Relaxed structures from a DFT study of these cases:
- an O vacancy with added H near the interface of amorphous HfO2 on amorphous Al2O3
- an O vacancy near the interface of amorphous HfO2 on amorphous Al2O3

They can include metastable forms and reference structures, such as a clean host or a free molecule. Learned potentials proposed many of the starting structures, and made any amorphous part.

A periodic cell (Al52HHf40O157, charge +3), relaxed in r2SCAN:
250
Lattice="11 0 0 0 11 0 0 0 23.3476" pbc="T T T"
Al 3.318 7.161 0.026
O 0.743 4.502 0.14
Hf 0.054 6.537 0.249
Hf 1.199 9.476 0.3
Hf 4.676 2.25 0.427
O 9.659 3.083 0.499
O 3.761 5.444 0.543
O 2.436 0.138 0.578
O 7.095 7.253 0.635
Hf 8.158 1.845 0.798
Hf 4.484 9.992 1.035
O 10.032 8.203 1.147
Hf 8.053 8.932 1.055
O 1.776 7.614 1.192
O 4.401 7.822 1.371
O 8.582 10.984 1.488
O 7.474 4.97 1.567
O 0.949 1.89 1.673
Hf 5.373 5.777 1.804
O 6.309 9.816 1.792
O 4.408 1.089 2.028
O 5.055 3.715 1.956
O 10.176 5.6 2.013
Hf 0.031 3.716 2.097
O 0.861 9.893 2.321
O 7.071 1.77 2.657
Hf 2.296 0.67 2.75
O 3.446 9.875 2.833
O 1.681 4.36 2.898
Hf 2.876 7.93 3.079
Hf 10.634 8.413 3.12
O 8.432 9.034 3.156
Hf 8.463 5.264 3.283
Hf 7.389 10.881 3.325
O 3.921 6.245 3.353
O 9.531 3.462 3.526
O 6.597 6.435 3.497
Hf 5.253 2.555 3.637
O 1.122 7.234 3.637
O 3.405 1.824 4.106
O 9.403 6.982 4.156
O 7.086 3.999 4.357
O 8.918 0.548 4.525
O 1.219 0.789 4.463
Hf 2.598 4.981 4.46
O 4.515 4.166 4.566
Hf 7.446 7.938 4.705
O 6.295 9.732 4.662
Hf 8.352 2.518 5.042
O 10.735 9.167 4.988
O 6.408 1.586 5.217
O 3.134 8.177 5.258
Hf 10.7 0.101 5.502
O 1.78 3.455 5.508
Hf 5.782 5.528 5.487
O 1.318 6.017 5.837
O 7.773 6.086 5.757
O 5.706 7.544 5.821
O 4.128 0.239 6.047
Hf 4.67 9.312 5.961
Hf 2.556 1.595 6.052
Hf 10.431 7.211 6.056
O 10.261 2.087 6.189
O 10.037 5.123 6.154
O 8.53 8.659 6.207
O 3.86 5.547 6.573
O 4.222 2.76 6.834
O 1.398 0.005 6.883
O 8.104 3.182 6.921
Hf 0.618 4.179 6.981
Hf 2.612 7.11 7.067
Hf 5.595 1.259 7.207
O 0.853 8.216 7.27
O 9.886 10.639 7.44
O 6.281 5.031 7.457
Hf 8.396 5.133 7.501
O 7.664 0.834 7.649
Hf 7.924 9.845 7.632
O 5.846 10.082 7.625
O 1.578 2.479 7.829
O 3.654 8.725 7.818
O 9.529 6.993 7.862
Hf 9.401 1.832 8.075
Hf 4.612 4.203 8.186
O 1.467 5.602 8.305
O 10.068 3.853 8.422
Hf 0.647 9.936 8.38
O 3.865 0.791 8.642
O 5.822 2.609 8.837
O 3.917 6.062 9.26
O 0.002 0.817 9.395
O 8.504 9.304 9.418
Hf 4.276 9.927 9.375
Hf 2.144 1.658 9.608
O 3.179 3.589 9.565
O 8.369 5.544 9.565
O 2.139 10.399 9.807
Hf 9.476 7.343 9.875
O 8.863 2.213 10.006
O 0.258 8.504 9.978
O 5.862 8.493 9.969
Hf 2.11 5.16 10.084
O 5.802 0.003 10.443
O 0.858 3.675 10.473
Hf 9.547 4.084 10.523
Hf 5.494 2.078 10.779
Hf 4.811 7.051 10.753
O 10.626 5.992 10.95
O 3.449 8.528 10.914
O 5.361 4.139 11.068
Hf 7.287 9.714 11.088
O 3.64 1.602 11.199
Hf 10.159 0.946 11.316
O 8.457 7.939 11.501
Hf 1.478 9.097 11.531
O 1.249 1.445 11.643
O 8.241 0.347 11.775
O 8.243 4.438 12.046
O 3.211 5.863 11.954
O 10.19 2.806 12.111
O 6.259 6.518 12.056
O 10.893 10.164 12.138
Al 0.911 3.209 12.221
Al 6.532 4.742 12.17
H 3.762 5.073 12.151
O 6.433 2.136 12.627
Al 2.742 1.271 12.729
Al 10.791 6.266 12.729
O 1.185 7.447 12.755
Al 7.578 7.383 12.987
O 6.865 9.141 12.979
O 0.731 4.811 13.062
O 2.128 10.45 13.168
Al 8.081 1.408 13.329
O 2.303 2.97 13.338
O 9.139 6.335 13.52
O 4.231 0.666 13.6
O 9.808 0.818 13.66
Al 2.735 6.669 13.659
O 6.618 4.633 13.931
O 3.574 8.238 13.905
Al 0.288 10.751 13.907
Al 8.406 4.591 14.026
Al 5.593 1.608 14.141
O 8.616 2.853 14.302
Al 3.601 10.053 14.267
O 4.374 5.891 14.371
O 6.985 0.536 14.494
Al 1.532 4.129 14.685
O 6.791 7.334 14.715
Al 6.835 9.773 14.656
O 0.878 1.255 14.847
Al 10.205 2.173 14.919
Al 4.933 7.569 14.968
Al 5.364 4.645 15.144
O 1.955 5.888 15.076
O 5.175 9.521 15.249
O 10.829 9.67 15.206
O 10.822 3.874 15.3
O 5.181 2.836 15.363
O 8.22 9.226 15.608
O 8.437 5.251 15.801
O 3.056 10.834 15.76
Al 8.206 7.353 15.918
Al 2.186 1.374 16.043
O 2.388 3.228 15.988
O 9.982 7.124 16.201
O 9.651 1.241 16.318
Al 10.242 5.231 16.444
Al 9.309 10.445 16.378
Al 0.065 8.49 16.509
O 4.327 7.344 16.618
Al 2.274 6.288 16.832
O 5.839 4.923 16.871
Al 4.325 10.337 17.013
Al 5.499 2.42 17.14
O 1.634 7.953 17.154
O 5.299 0.747 17.304
O 7.24 2.877 17.324
Al 7.632 4.686 17.323
O 0.725 5.531 17.354
O 7.35 7.19 17.485
O 8.007 0.004 17.607
Al 8.503 1.686 17.559
O 10.348 9.72 17.633
O 2.488 1.57 17.744
Al 2.54 3.412 17.788
Al 5.6 7.634 17.798
O 9.582 4.402 17.931
O 3.197 5.2 17.9
O 5.517 9.355 18.002
O 2.95 10.093 18.201
O 4.411 3.184 18.407
Al 4.909 4.994 18.462
Al 2.112 8.681 18.703
Al 6.861 10.271 18.692
O 1.167 3.563 18.946
Al 0.153 5.062 19.032
O 9.105 2.082 19.135
O 7.602 5.141 19.066
O 5.316 6.604 19.174
Al 10.69 10.397 19.239
Al 2.681 0.527 19.256
Al 8.002 6.988 19.272
O 0.852 0.654 19.546
O 9.723 6.895 19.514
O 7.645 8.875 19.496
Al 8.806 3.863 19.59
O 0.671 9.007 19.687
O 1.113 6.266 19.976
O 3.057 7.928 19.953
O 6.695 0.45 20.092
Al 0.995 2.324 20.194
O 2.749 2.009 20.288
O 5.357 4.447 20.279
Al 3.979 3.221 20.395
O 9.443 10.806 20.389
Al 8.255 1.301 20.535
O 10.264 4.245 20.538
Al 0.002 7.57 20.463
O 3.768 10.655 20.547
Al 2.685 6.317 20.791
O 7.847 3.071 20.898
Al 5.718 6.109 20.986
O 7.27 6.989 21.019
O 2.985 4.539 21.138
Al 3.983 8.9 21.145
Al 7.253 8.736 21.202
Al 5.28 0.305 21.261
O 5.059 2.25 21.447
O 5.669 9.386 21.524
Al 6.375 3.504 21.659
O 4.321 6.978 21.732
O 0.471 2.417 21.907
Al 9.555 10.647 22.128
O 0.101 8.103 22.187
O 8.472 1.016 22.321
Al 10.373 3.874 22.326
O 6.365 5.113 22.437
O 8.404 9.316 22.431
O 1.94 6.349 22.452
O 9.449 5.561 22.721
O 3.128 8.974 22.795
Al 2.504 4.555 22.907
O 0.103 10.967 22.876
O 5.149 0.362 23.051
O 2.81 2.784 23.25
Al 1.335 1.53 23.272
O 6.603 2.725 23.32
Al 7.775 5.749 23.302

A periodic cell (Al52HHf40O157, charge -1), relaxed in r2SCAN:
250
Lattice="11 0 0 0 11 0 0 0 23.3476" pbc="T T T"
Al 7.807 5.739 0
Al 3.333 7.168 0.011
O 0.771 4.522 0.14
Hf 0.073 6.561 0.257
Hf 1.218 9.509 0.335
Hf 4.704 2.294 0.433
O 2.439 0.176 0.52
O 9.682 3.088 0.503
O 3.777 5.452 0.514
O 7.149 7.263 0.633
Hf 8.182 1.847 0.809
Hf 4.535 9.993 0.971
Hf 8.09 8.952 1.093
O 1.777 7.619 1.153
O 10.071 8.224 1.16
O 4.452 7.825 1.318
O 8.622 10.986 1.464
O 7.502 4.967 1.594
O 0.994 1.93 1.667
Hf 5.383 5.801 1.83
O 6.334 9.832 1.796
O 5.078 3.742 1.941
O 4.417 1.139 2
O 10.2 5.628 2.01
Hf 0.073 3.759 2.139
O 0.878 9.888 2.335
O 7.067 1.751 2.599
O 3.438 9.92 2.641
Hf 2.341 0.708 2.753
O 1.666 4.391 2.997
Hf 2.927 7.972 3.064
Hf 10.678 8.358 3.16
O 8.457 9.039 3.171
O 3.926 6.246 3.295
Hf 8.457 5.257 3.35
Hf 7.39 10.891 3.387
O 9.556 3.466 3.533
O 6.605 6.445 3.481
Hf 5.291 2.585 3.643
O 1.19 7.191 3.653
O 3.48 1.794 4.128
O 9.445 6.962 4.169
O 7.091 3.946 4.329
O 1.258 0.832 4.442
O 8.979 0.539 4.485
O 4.52 4.178 4.573
Hf 2.62 5.102 4.571
Hf 7.476 7.92 4.727
O 6.35 9.722 4.704
O 3.229 8.481 4.956
O 10.794 9.14 5
O 6.463 1.51 5.113
Hf 8.391 2.486 5.053
Hf 10.778 0.092 5.511
O 1.899 3.472 5.544
Hf 5.752 5.514 5.564
O 7.778 6.014 5.697
O 5.777 7.549 5.853
O 1.339 6.021 5.977
Hf 4.653 9.25 6.026
O 4.179 0.224 6.054
Hf 2.638 1.595 6.11
O 10.055 5.075 6.118
Hf 10.549 7.167 6.106
O 10.282 2.073 6.183
O 8.58 8.593 6.215
O 3.827 5.83 6.336
O 1.412 10.988 6.839
O 8.088 3.159 6.893
O 4.338 2.792 6.967
Hf 0.617 4.09 6.983
Hf 5.638 1.209 7.196
O 0.945 8.15 7.336
O 9.902 10.593 7.419
O 7.726 0.8 7.489
O 6.272 4.999 7.461
Hf 8.418 5.094 7.475
Hf 2.644 6.869 7.563
Hf 7.929 9.811 7.59
O 5.891 10.071 7.659
O 1.576 2.4 7.817
O 3.692 8.652 7.835
O 9.577 6.917 7.858
Hf 9.418 1.775 8.098
O 1.437 5.362 8.34
O 10.048 3.788 8.403
Hf 0.645 9.873 8.386
O 3.864 0.756 8.617
Hf 4.867 4.053 8.598
O 5.993 2.352 8.883
O 3.978 5.934 9.096
O 10.962 0.788 9.373
O 8.363 9.213 9.385
Hf 4.281 9.886 9.432
O 8.347 5.462 9.516
Hf 2.207 1.6 9.588
O 3.18 3.453 9.603
O 2.11 10.329 9.714
Hf 9.4 7.315 9.884
O 0.002 8.626 9.941
O 8.812 2.172 9.98
O 5.703 8.444 10.113
Hf 2.159 5.159 10.2
O 2.22 7.205 10.268
O 5.879 10.963 10.34
O 0.738 3.758 10.53
Hf 9.543 4.041 10.519
O 5.639 3.987 10.71
Hf 5.613 1.892 10.836
O 10.449 6.02 11.033
Hf 4.306 7.103 11.016
Hf 7.175 9.557 11.067
O 3.725 1.489 11.215
O 3.6 9.074 11.249
Hf 10.172 0.813 11.298
H 3.581 5.351 11.499
O 8.315 7.833 11.504
Hf 1.532 8.844 11.452
O 1.285 1.448 11.569
O 8.229 0.251 11.776
O 8.204 4.418 12.039
Al 6.469 4.75 12.035
O 10.139 2.678 12.108
O 6.056 6.47 12.06
O 10.974 10.129 12.123
Al 0.848 3.173 12.209
Al 2.744 1.225 12.704
O 6.463 2.091 12.673
Al 10.673 6.272 12.791
Al 7.396 7.309 12.985
O 0.922 7.526 12.955
O 6.782 9.091 13.019
O 0.608 4.776 13.082
Al 8.117 1.331 13.314
O 2.233 2.925 13.341
O 2.112 10.506 13.263
O 4.255 0.669 13.63
O 8.991 6.314 13.579
Al 2.71 6.769 13.589
O 9.809 0.737 13.704
O 6.534 4.564 13.847
Al 0.329 10.692 13.887
Al 8.322 4.539 13.968
Al 5.627 1.577 14.179
O 3.428 8.306 14.242
O 8.615 2.814 14.299
Al 3.559 10.093 14.317
O 7.011 0.494 14.525
O 4.362 5.905 14.54
Al 1.52 4.148 14.644
Al 6.825 9.727 14.678
O 6.714 7.318 14.773
O 0.853 1.234 14.904
Al 10.211 2.136 14.915
Al 5.363 4.628 15.144
O 1.93 5.892 15.05
Al 4.852 7.563 15.083
O 10.816 9.668 15.237
O 10.831 3.83 15.34
O 5.219 2.798 15.419
O 5.193 9.556 15.368
O 8.224 9.188 15.62
O 8.403 5.199 15.805
O 3.118 10.93 15.812
Al 8.193 7.305 15.879
Al 2.184 1.419 16.039
O 2.4 3.26 15.979
O 9.967 7.081 16.203
O 9.655 1.23 16.335
Al 9.331 10.425 16.35
Al 10.245 5.194 16.426
Al 0.049 8.455 16.499
Al 2.284 6.287 16.786
O 4.296 7.361 16.753
O 5.847 4.894 16.898
Al 4.369 10.344 17.021
Al 5.515 2.414 17.19
O 1.615 7.94 17.157
Al 7.631 4.678 17.342
O 0.731 5.52 17.345
O 7.257 2.866 17.391
O 5.336 0.743 17.456
O 7.361 7.186 17.494
Al 8.525 1.669 17.575
O 10.337 9.689 17.645
O 8.022 10.993 17.611
O 2.482 1.607 17.752
Al 2.526 3.442 17.776
Al 5.624 7.647 17.845
O 9.598 4.398 17.943
O 3.189 5.209 17.908
O 5.515 9.356 18.073
O 2.956 10.101 18.194
O 4.406 3.197 18.432
Al 4.899 5.01 18.459
Al 2.129 8.678 18.679
Al 6.858 10.3 18.695
O 1.17 3.573 18.96
Al 0.161 5.076 19.023
O 9.155 2.07 19.145
O 7.633 5.152 19.082
Al 2.695 0.538 19.239
O 5.336 6.597 19.199
Al 10.702 10.387 19.233
Al 8.025 7.004 19.269
O 0.862 0.653 19.541
O 9.745 6.911 19.509
O 7.657 8.897 19.502
Al 8.831 3.861 19.59
O 0.702 9.012 19.687
O 3.078 7.939 19.939
O 1.131 6.277 19.961
O 6.727 0.455 20.113
Al 1.006 2.322 20.194
O 2.757 2.007 20.299
O 5.377 4.453 20.287
Al 3.991 3.225 20.38
O 9.468 10.796 20.399
Al 8.289 1.299 20.541
O 10.274 4.26 20.549
Al 0.025 7.579 20.463
O 3.798 10.667 20.531
Al 2.708 6.327 20.77
O 7.856 3.064 20.87
Al 5.751 6.111 20.992
O 7.288 7.009 21.005
O 2.998 4.549 21.111
Al 3.999 8.912 21.134
Al 7.268 8.749 21.21
Al 5.298 0.332 21.256
O 5.08 2.26 21.419
O 5.68 9.395 21.545
Al 6.398 3.512 21.648
O 4.343 6.983 21.716
O 0.487 2.429 21.905
Al 9.561 10.644 22.145
O 0.09 8.105 22.177
O 8.498 1.029 22.314
Al 10.391 3.891 22.347
O 6.417 5.121 22.427
O 1.959 6.362 22.421
O 8.409 9.324 22.441
O 9.465 5.561 22.725
O 3.142 8.982 22.773
Al 2.522 4.577 22.889
O 0.103 10.97 22.882
O 5.192 0.406 23.034
O 2.837 2.812 23.224
Al 1.361 1.56 23.273
O 6.636 2.735 23.296

A periodic cell (Al52HHf40O157, charge +1), relaxed in r2SCAN:
250
Lattice="11 0 0 0 11 0 0 0 23.3476" pbc="T T T"
Al 3.309 7.156 0.036
O 0.76 4.512 0.159
Hf 0.064 6.547 0.24
Hf 1.184 9.485 0.336
Hf 4.697 2.3 0.44
O 2.419 0.156 0.531
O 9.672 3.106 0.527
O 3.751 5.451 0.551
O 7.116 7.274 0.625
Hf 8.17 1.864 0.818
Hf 4.512 9.992 0.965
Hf 8.09 8.949 1.097
O 1.73 7.598 1.226
O 10.064 8.217 1.161
O 4.427 7.801 1.345
O 8.569 10.988 1.46
O 0.964 1.928 1.649
O 7.513 4.997 1.574
Hf 5.417 5.808 1.776
O 6.303 9.802 1.802
O 5.075 3.759 1.941
O 4.403 1.139 2.005
O 10.242 5.674 2.047
Hf 0.079 3.754 2.142
O 0.881 9.847 2.358
O 7.05 1.778 2.615
Hf 2.276 0.663 2.714
O 3.445 9.904 2.66
O 1.681 4.371 3.012
Hf 2.988 7.954 3.088
Hf 10.769 8.207 3.123
O 8.45 9.046 3.165
Hf 8.457 5.28 3.335
Hf 7.327 10.891 3.333
O 4.046 6.269 3.426
O 6.637 6.516 3.427
O 9.523 3.485 3.523
Hf 5.206 2.588 3.63
O 1.297 7.052 3.745
O 3.384 1.752 4.086
O 9.474 6.967 4.184
O 1.107 0.88 4.349
O 7.012 3.983 4.263
O 8.895 0.558 4.445
O 4.402 4.159 4.577
Hf 2.516 5.169 4.597
Hf 7.507 7.975 4.708
O 6.38 9.765 4.764
O 10.786 9.089 4.94
Hf 8.328 2.497 4.986
O 3.207 8.451 4.994
O 6.369 1.554 5.101
Hf 5.698 5.605 5.293
Hf 10.656 0.064 5.418
O 1.752 3.53 5.566
O 7.782 5.995 5.572
O 5.778 7.568 5.798
Hf 2.468 1.564 5.961
O 4.018 0.162 6.113
Hf 10.511 7.191 6.123
Hf 4.63 9.238 6.053
O 10.187 2.046 6.199
O 10.07 5.091 6.17
O 1.301 6.08 6.166
O 8.573 8.51 6.289
O 3.813 5.746 6.452
O 4.105 2.643 6.664
O 1.3 10.993 6.72
O 8.091 3.233 6.816
Hf 5.543 1.201 7.117
Hf 0.642 4.111 7.121
O 6.211 5.064 7.229
Hf 8.322 5.13 7.348
O 9.809 10.617 7.315
O 7.623 0.834 7.442
O 0.86 8.243 7.393
Hf 7.891 9.843 7.569
Hf 2.495 7.022 7.685
O 5.863 10.072 7.657
O 1.593 2.361 7.889
Hf 4.503 4.196 7.857
O 9.599 6.831 7.924
O 3.714 8.649 7.868
Hf 9.252 1.851 8.085
O 2.036 5.061 8.324
Hf 0.567 10.072 8.337
O 5.898 2.717 8.441
O 10.038 3.846 8.523
O 4.151 0.883 8.853
O 4.408 5.912 9.263
O 10.604 0.771 9.382
O 7.915 5.68 9.446
O 8.396 9.303 9.376
Hf 4.327 9.87 9.508
O 2.08 10.573 9.544
O 3.711 3.41 9.559
Hf 2.34 1.779 9.704
O 8.2 2.474 9.763
Hf 9.504 7.413 9.843
O 2.09 7.135 9.857
O 10.994 8.753 9.934
O 5.845 8.368 10.061
Hf 6.136 6.35 10.238
Hf 5.455 2.16 10.349
Hf 2.695 5.226 10.258
O 5.897 0.023 10.453
Hf 9.185 4.009 10.499
O 1.488 3.682 10.582
O 5.798 4.188 10.808
O 10.33 5.936 10.942
Hf 7.233 9.675 11.077
O 3.48 9.222 11.178
O 3.745 1.662 11.307
O 8.194 7.73 11.344
Hf 1.587 8.762 11.316
Hf 10.336 0.616 11.369
O 1.305 1.342 11.596
O 10.227 2.704 11.623
O 8.325 0.335 11.741
Al 0.907 3.152 12.139
O 8.251 4.402 12.2
H 3.183 5.753 12.202
O 6.267 6.23 12.203
O 0.074 9.957 12.228
Al 6.501 4.301 12.393
O 6.419 2.359 12.596
Al 2.804 1.193 12.743
Al 10.744 6.159 12.679
O 1.2 7.277 12.717
Al 7.523 7.265 13.003
O 6.988 9.074 13.007
O 0.545 4.652 13.096
Al 8.195 1.437 13.231
O 2.174 2.832 13.411
O 2.157 10.548 13.382
O 4.337 0.624 13.601
O 10.001 0.859 13.572
O 9.128 6.355 13.563
Al 2.786 6.606 13.664
O 3.544 8.202 14.01
Al 0.427 10.687 13.98
Al 5.651 1.639 14.07
O 6.661 4.513 14.137
Al 8.454 4.596 14.1
O 8.771 2.844 14.222
Al 3.651 10.049 14.288
O 7.064 0.56 14.372
O 4.392 5.84 14.453
Al 6.878 9.793 14.623
Al 1.51 4.061 14.684
O 6.793 7.266 14.758
Al 10.281 2.129 14.973
Al 4.946 7.539 14.988
O 0.856 1.175 15.09
O 1.949 5.825 15.063
Al 5.339 4.588 15.244
O 10.797 9.641 15.245
O 5.242 9.498 15.252
O 5.196 2.742 15.441
O 10.861 3.818 15.432
O 8.205 9.224 15.643
O 3.206 10.891 15.813
O 8.492 5.21 15.863
Al 8.212 7.356 15.927
O 2.449 3.232 16.01
Al 2.264 1.38 16.087
O 9.563 1.208 16.288
O 9.982 7.111 16.254
Al 9.315 10.414 16.41
Al 10.284 5.221 16.493
Al 0.071 8.469 16.537
O 4.311 7.313 16.645
Al 2.329 6.282 16.809
O 5.852 4.912 16.938
Al 4.359 10.337 17.072
Al 5.529 2.362 17.212
O 1.654 7.947 17.156
O 7.261 2.874 17.373
Al 7.639 4.694 17.361
O 0.776 5.542 17.381
O 5.411 0.683 17.531
O 7.356 7.175 17.5
Al 8.509 1.662 17.592
O 10.364 9.706 17.667
O 8.034 10.981 17.668
O 2.575 1.583 17.789
Al 2.577 3.422 17.8
Al 5.603 7.6 17.804
O 3.227 5.194 17.926
O 9.645 4.428 18.006
O 5.492 9.305 18.025
O 2.95 10.099 18.224
O 4.444 3.174 18.457
Al 4.929 4.983 18.512
Al 2.123 8.675 18.705
Al 6.785 10.322 18.686
O 1.209 3.554 18.965
Al 0.2 5.042 19.044
O 7.629 5.153 19.097
O 9.139 2.084 19.152
O 5.333 6.601 19.202
Al 2.697 0.528 19.285
Al 7.987 7.027 19.295
Al 10.702 10.396 19.262
O 0.862 0.665 19.543
O 7.571 8.904 19.516
Al 8.842 3.878 19.615
O 9.697 6.981 19.555
O 0.705 9.021 19.711
O 1.107 6.281 19.989
O 3.073 7.928 19.955
O 6.707 0.456 20.138
Al 1.004 2.323 20.213
O 2.753 1.997 20.344
O 5.365 4.46 20.315
Al 3.981 3.22 20.418
O 9.459 10.805 20.412
Al 8.274 1.306 20.549
Al 0.005 7.594 20.479
O 10.301 4.249 20.568
O 3.794 10.653 20.56
Al 2.687 6.325 20.793
O 7.86 3.084 20.895
Al 5.726 6.123 21.015
O 7.269 7.008 21.047
O 2.983 4.549 21.135
Al 7.242 8.758 21.231
Al 3.985 8.898 21.163
Al 5.292 0.33 21.284
O 5.078 2.265 21.448
O 5.655 9.39 21.61
Al 6.394 3.519 21.669
O 4.32 6.981 21.743
O 0.472 2.416 21.918
O 0.104 8.118 22.197
Al 9.544 10.656 22.156
O 8.49 1.044 22.325
Al 10.383 3.874 22.36
O 1.942 6.359 22.45
O 8.405 9.325 22.448
O 6.371 5.129 22.464
O 9.459 5.561 22.726
O 3.109 8.961 22.804
Al 2.51 4.564 22.912
O 0.088 10.966 22.902
O 5.185 0.414 23.058
O 2.826 2.802 23.235
Al 1.348 1.546 23.267
O 6.63 2.749 23.314
Al 7.795 5.77 23.313
